Computed values

r2SCAN+D3(BJ)-ATM+SOC predicts that triclinic C14H4I6N4 (space group P-1) has a formation energy of 0.11 eV/atom. DFT (PBEsol) gives CrNb9 (space group P4/mmm) a calculated band gap of 0.00 eV. DFT (PBEsol) predicts that orthorhombic Ta3HfBe8 (space group Fmmm) has a volume of 11.6 Å³/atom. DFT (PBEsol) gives monoclinic Zn2RbI5 (space group C2) a formation energy of -0.98 eV/atom. DFT (r2SCAN) predicts that tetragonal ZrBi2Ag2O4Se2 (space group I4/mmm) ((001) biaxial strain, ε = +0.75%) has a strain normal to the (001) plane of -0.588 %. DFT (r2SCAN) gives Ta3Nb4Co6 (space group R-3m) a formation energy of -0.13 eV/atom. PBEsol+DMFT gives orthorhombic Ru2LaCP (space group Cmcm) a calculated band gap of 0.00 eV. DFT (PBEsol) predicts that antifluorite Mg2Ge (space group Fm-3m) has a formation energy of -0.29 eV/atom. As measured, it has a formation enthalpy of -115.2 kJ/mol (cubic, 298 K). r2SCAN+SOC gives hexagonal AgMo4GeC2 (space group P-6m2) a density of states within about 0.2 eV of the Fermi level of 0.508 states/eV per atom. HSE12s predicts that hexagonal Pd2RuMg3Ge3 (space group P-62m) has a calculated band gap of 0.00 eV. hybrid DFT (HSE06) predicts that Sc4InN5 (space group I4/m) has a calculated smallest direct gap of 2.527 eV. DFT (r2SCAN) gives tetragonal Pt5W (space group P4/mmm) (under 4 GPa) a density of states within about 0.2 eV of the Fermi level of 1.126 states/eV per atom. PBE0 predicts that Tb2O2S (space group I4/mmm) has a magnetic moment of 2.40 μB/atom. MN15-L gives InGaSSe2 (space group P3m1) a density of states within about 0.2 eV of the Fermi level of 0.077 states/eV per atom. SevenNet-l3i5 (machine-learned potential) predicts that orthorhombic Pd7Rh2 (space group Fmmm) has a volume of 15.1 Å³/atom. DFT (r2SCAN) gives InBi (space group P4/mmm) (at 1 GPa) (remark: doubtful) a mean Fermi velocity of 8.977 10⁵ m/s. DFT (r2SCAN) predicts that orthorhombic Hg3Be2S4Se (space group Imm2) has a volume of 21.4 Å³/atom. DFT (PBEsol) gives trigonal CaSbAsO6 (space group P312) a volume of 12.5 Å³/atom. DFT (r2SCAN) gives Rb2CdPb (space group Cmcm) (remark: doubtful: the gap is so narrow that the bands may be inverted) an electron effective mass of 0.65 m_e. DFT (r2SCAN) predicts that tetragonal Al2IrCoBe8 (space group P-4m2) (under 3 GPa) has a volume of 9.0 Å³/atom. DFT-LDA gives 2H-MoTe2 (space group P63/mmc) (-0.75% biaxial strain in the (11-20) plane) a hole mass (harmonic mean over directions) of 1.529 m_e, an energy relative to the unstrained cell of 0.941 meV/atom and a mean in-plane stress, positive in tension of -0.805 GPa. DFT-LDA predicts that hexagonal BiCu2Ba2As (space group P-6m2) has a density of states within about 0.4 eV of the Fermi level of 0.237 states/eV per atom. DFT (r2SCAN) gives Li3CuBr6 (space group R3) (remark: doubtful: the gap is so narrow that the bands may be inverted) an electron effective mass of 1.20 m_e. DFT (PBEsol) gives HgGaSe2 (space group I4/mcm) (at 4 GPa) a volume of 21.2 Å³/atom. hybrid DFT (HSE06) predicts that MgCd2Hg2Te5 (space group I-4m2) (+2% uniaxial strain along [001], other dimensions held) has a calculated band gap of 0.92 eV. PBEsol+SOC gives Pu2Au2In (space group P4/mbm) (remark: not the ground state) a magnetic moment of 2.01 μB/atom. DFT (PBEsol) gives tetragonal Ru2LaSrGe2 (space group P4mm) (shear strain of +2.25% between the [100] and [001] directions) a density of states within about 0.2 eV of the Fermi level of 0.755 states/eV per atom, an energy relative to the unstrained cell of 0.851 meV/atom and a shear stress of 0.541 GPa. rVV10 predicts that C9H9NO2 (space group P-1) (+1.2% biaxial strain in the (001) plane) has an electron effective mass of 1.45 m_e. HSE06+D3(BJ) predicts that triclinic C10H8Br2Cl2N2Pd (space group P-1) (under 2 GPa) has a lowest optical phonon at the zone centre (negative if imaginary) of 47.15 cm⁻¹. hybrid DFT (HSE06) gives tetragonal CoHf2 (space group I4/mcm) (remark: doubtful: it includes the strain energy of another functional's geometry) a formation energy of -0.09 eV/atom. MVS predicts that Tl2InBr4Cl (space group I4mm) (on the lattice of Cs2InBr4Cl) has a calculated smallest direct gap of 4.000 eV. DD-RSH-CAM+SOC predicts that C20H8Cl2Mn2O8S2 (space group P-1) has a calculated band gap of 4.83 eV.